Computed values

formula; symmetry; system; theory; result
alpha-B2CuO6Sr2; -; neutral vacant O site (VO) (site 2 of 3), 44-atom host supercell, chemical potentials taken from the elemental phases; SevenNet-l3i5 (machine-learned potential); defect formation energy 3.48 eV
Y2GaSi2; Immm; -; HISS; calculated bandgap 0.00 eV